| crystal | space group | method | magnetic moment [μB/atom] |
|---|---|---|---|
| GdSi3 | Pm-3m | DFT-r2SCAN | 0.00 |
| Ba2AgAuSb2 | P-6m2 | DFT-PBE | 0.00 |